Computed values

crystal & space group & case & method & magnetic ions' share of the states at the poorer edge of the gap by DMFT, taken as 0 if there is no gap or a wide band sets it [%] \\
\hline
SnPd$_9$Rh$_4$Co$_6$ & P4/mmm & double counting: fixed, bands: r2scan, kelvin: 600 & r²SCAN+DMFT at 600 K with a fixed double counting & 0.00 \\